DFT results

According to r2SCAN, TcGe2 (I4/mmm) (elements: metals) has an E_form of the lowest-energy stoichiometric antisite pair of 1.81 eV.
At the r2SCAN level, tetragonal BaGdNi4Si4 (P4/mmm, no. 123) shows a max. atomic moment of 7.15 μB, a magnetic polarization J of 0.00 T, a spin polarization ratio at the Fermi energy (absolute value) of 0.00 % and an energy gain of the FM state over the most stable alternative spin configuration of -11 meV per magnetic atom.
At the r2SCAN level, a (110) slab of cubic Sc2OsGa (Fm-3m, no. 225) (remark: on (110), C next to Sc, H to Os and Sc) shows a dissociative adsorption barrier of gas-phase CH4 (r2SCAN) of 0.43 eV, a r²SCAN barrier height ΔE‡ for dissociating adsorbed CH4 of 0.57 eV and a CH4 dissociation TS energy (r2SCAN) of 0.43 eV.
According to r2SCAN, SrGa2O4 (Fd-3m) has a ΔEf of -2.23 eV/atom.
At the r2SCAN level, a (110) slab of orthorhombic Ni5Pd2 (Ibam, no. 72) (remark: on (110), next to Ni and Pd) shows a r2SCAN dissociative adsorption energy of H2O (adjacent fragments) of -0.60 eV.
According to G₀W₀@r²SCAN, TlAsO4 (Cmcm) has a calculated Eg (G0W0) of 2.41 eV.
According to the study of a defect (r²SCAN+rVV10, against HSE06's band edges), substitutional C on the N site in monoclinic ordered Hf0.5Zr0.5NI0.5Br0.5 (P21/m, no. 11) has a defect formation energy E_f (EF at midgap, most favorable chemical potentials) of 1.87 eV.
At the r2SCAN level, SrLa3CoTi3O12 (P1) shows a modulus of rigidity of 81 GPa and a Young's modulus of 211 GPa.
At the r2SCAN level, KNaTlGaF6 (P42/mmc) shows a bulk modulus K of 52 GPa.
According to r²SCAN, with faces that a learned potential relaxed and DFT didn't, tetragonal Ba3CrO5 (I4/mcm, no. 140) (face: (0 0 1)) has a formation energy of a 5 nm nanoparticle from MLIP-relaxed slabs (no DFT relaxation) of -2.669 eV/atom.
At the r2SCAN level, Lu5Ge3 (P63/mcm) shows a crystal density of 9.97 g/cc, an E_hull (compound itself excluded from the hull) of -65 meV/atom, a cohesive energy Ec of 5.03 eV/atom and a total DOS at the Fermi energy of 0.43 per eV per atom.
At the HSE06 level, tetragonal Bi2PdO4 (P4/ncc, no. 130) shows a total magnetic moment per atom of 0.00 Bohr magnetons per atom.
According to r2SCAN, cubic Pd6Pb2B (Fm-3m, no. 225) has a calculated Eg of 0.00 eV.
According to PBEsol, a (11-2) slab of monoclinic ScTi2Ir3 (C2/m, no. 12) has a surface formation energy of 1.76 J m-2.
According to HSE06, tetragonal Lu2Ge2O7 has a calculated Eg of 5.65 eV.
According to r²SCAN, quasi-harmonic to first order, rhombohedral Hf3Au2C2 (R-3m, no. 166) has an αV/3 at 300 K (r2SCAN) of 8.2 ppm/°C, a mean linear CTE (300–1000 K, r2SCAN) of 8.9 ppm/°C, a r2SCAN Grüneisen parameter γ at 300 K of 1.85 and a r2SCAN thermal pressure coefficient at 300 K of 4.20 MPa/K.
According to r²SCAN+rVV10, the (301) surface of HgZn4BeTe6 (C222) has a surface formation energy of 0.42 J m-2.
At the r²SCAN+rVV10 level, a (100) slab of monoclinic AcSBr (P21/c, no. 14) shows a surface formation energy of 0.41 J m-2.
According to r2SCAN, a (0001) slab of trigonal Li2Mg3Ni (P-3m1, no. 164) (treated as non-magnetic) has a work function Φ of 3.27 eV.
At the r2SCAN level, a neutral O vacancy in tetragonal Y2Zn4ThO4S5 (P-4m2, no. 115) shows a M_tot(with vacancy) − M_tot(pristine) of 0.00 μB.
According to r2SCAN, tetragonal BaAg2SiTe4 (I-42m, no. 121) has a modulus of rigidity of 10 GPa and a Young's modulus of 27 GPa.
At the r2SCAN level, trigonal RuIr3Te8 (P-3m1, no. 164) shows a volume per atom of 25.0 Å³ per atom.
According to r2SCAN, an isolated O solute atom in rhombohedral Ta4W3C6 (R3, no. 146) has a ΔH_sol(O on C site) of -2.84 eV, an E_sol(O_C) at the solubility limit of 1.08 eV and an O_C defect relaxation volume ΔV_rel of 0.9 Å^3.
At the r2SCAN level, a (100) slab of tetragonal LiAsTeO6 (P42nm, no. 102) shows a VBM depth below vacuum of 8.70 eV.
According to a learned potential (on structures that it relaxed and DFT didn't), tetragonal AgIn3As2Se2 (P-4m2, no. 115) (ion: Ag, by: vacancy, directions: 1) has an Ag vacancy migration barrier along the lowest-energy path (machine-learning potential) of 0.73 eV.
At the r2SCAN level, triclinic BaZn(PO4)F (P1, no. 1) shows a bulk modulus K of 56 GPa.
At the HSE06 level, double perovskite LiLa2TaO6 shows a volume per atom of 13.0 Å³ per atom.
At the r2SCAN level, monoclinic Ti3MoGe4Sb4 (C2/m, no. 12) shows a modulus of rigidity of 89 GPa and a Young's modulus of 212 GPa.
At the r2SCAN level, tetragonal Mg5Mo6O15 (I-4m2, no. 119) shows a ΔEf of -2.31 eV/atom.
At the r2SCAN level, rhombohedral PdHf8Sb4Te8 (R-3m, no. 166) shows a total magnetic moment per atom of 0.00 Bohr magnetons per atom.
At the r2SCAN level, trigonal CoNi3Pt8 (P-3m1, no. 164) shows a max. atomic moment of 2.22 μB, a magnetic polarization J of 0.00 T, a spin polarization ratio at the Fermi energy (absolute value) of 0.00 % and an energy gain of the FM state over the most stable alternative spin configuration of -26 meV per magnetic atom.
At the r2SCAN level, a neutral Ca vacancy in hexagonal Sr2CaPtSbTe2 (P63/mmc, no. 194) (under calcium-rich conditions) shows an E_form of 5.45 eV.